Compound  Symmetry  System  Method  D(E) averaged from about 0.2 eV below to about 0.2 eV above E_F [states/eV per atom]
Pd3Ni3GeSi2  P-6, hexagonal  (0001) biaxial strain, ε_∥ = +1.5%, ε_⊥ = 0  SCAN  0.261